[r2SCAN on a learned potential's paths] hexagonal YMgIn [P-62m, #189], indium diffusing interstitially, path: the easiest that leads in all three directions: migration energy for three-dimensional diffusion = 1.12 eV